First-principles data

crystal; space group; case; functional; orientationally averaged effective hole mass (harmonic average) [m_e]; energy relative to the unstrained structure [meV per atom]; σ (uniaxial, tension positive) [GPa]
Ga2AlN3; Imm2; uniaxially strained by -1% along [010]; PBEsol; 0.491; 0.993; -2.943